Computed values

When a C_i center in Ti2AlN in P63/mmc (C on the N site with the host atom pushed off it, p(CH4) = p(H2) = 1 bar, assuming no compound formation) is calculated with r²SCAN (remark: not checked against measurements; the lowest interstitial has a host atom off its site, which may take a high barrier to reach; in the undisturbed crystal it would dissolve less, bind to vacancies more strongly and perhaps move faster; beyond the dilute limit, so only a formal value), the log10 of the solubility in C atoms per host atom (800 °C) is -0.6.